Computed values

Ru(0001) on Bi2O3(010) (bismite structure)
functional: r2SCAN+rVV10
spacing: 1.45 Å

Ru(0001)/SrHfO3(001) (orthorhombic perovskite type) interface
functional: r2SCAN+rVV10
spacing: 1.68 Å

Rh(001)/Li2O(110) (antifluorite type) interface
functional: r2SCAN+rVV10
spacing: 2.14 Å

Pd(001)/Sr-terminated SrHfO3(010) (orthorhombic perovskite type) interface
functional: r2SCAN+rVV10
spacing: 2.31 Å

Ag(001)/SnO2(101) (rutile type) interface
functional: r2SCAN+rVV10
spacing: 1.98 Å

Au(001) on HfO2(001) (baddeleyite structure)
functional: r2SCAN+rVV10
spacing: 2.05 Å

Al(111)/LiCl(001) (rock salt type) interface
functional: r2SCAN+rVV10
spacing: 3.52 Å

Pb(111) on SnO2(100) (rutile structure)
functional: r2SCAN+rVV10
spacing: 2.30 Å

Ag(001)/ZnF2(110) (rutile type) interface
functional: r2SCAN+rVV10
spacing: 1.99 Å

Cu(111)/La2SiO5(−101) (X1 oxyorthosilicate type) interface
functional: r2SCAN+rVV10
spacing: 1.98 Å

Al3Sc(111)/BeO(10−10) (wurtzite type) interface
functional: r2SCAN+rVV10
spacing: 2.40 Å

Pb(001) on CaWO4(001) (scheelite structure)
functional: r2SCAN+rVV10
spacing: 2.97 Å

Sb(0001)/TiO2(110) (brookite structure) interface
functional: r2SCAN+rVV10
spacing: 2.50 Å

Sb(0001)/NaCl(001) (rock salt type) interface
functional: r2SCAN+rVV10
spacing: 3.42 Å

Nb(110) on YF3(010) (β-YF3 structure)
functional: r2SCAN+rVV10
spacing: 2.30 Å

TiN(001)/Ta2O5(100) (B-type pentoxide type) interface
functional: r2SCAN+rVV10
spacing: 2.07 Å

Rh(111)/HfO2(110) (polar orthorhombic hafnia structure) interface
functional: r2SCAN+rVV10
spacing: 2.09 Å

Ir(111)/BaF2(110) (fluorite type) interface
functional: r2SCAN+rVV10
spacing: 2.18 Å

Mo(110) on CaF2(111) (fluorite structure)
functional: r2SCAN+rVV10
spacing: 2.39 Å

Ni(001)/MgWO4(010) (wolframite type) interface
functional: r2SCAN+rVV10
spacing: 1.92 Å

Ta(110) on HfO2(001) (tetragonal zirconia structure)
functional: r2SCAN+rVV10
spacing: 1.46 Å

Ir(001)/Sc2O3(110) (bixbyite type) interface
functional: r2SCAN+rVV10
spacing: 1.61 Å

Mo(110)/CaMoO4(001) (scheelite type) interface
functional: r2SCAN+rVV10
spacing: 1.78 Å

Ni(001)/Li2SiO3(100) (lithium metasilicate type) interface
functional: r2SCAN+rVV10
spacing: 2.05 Å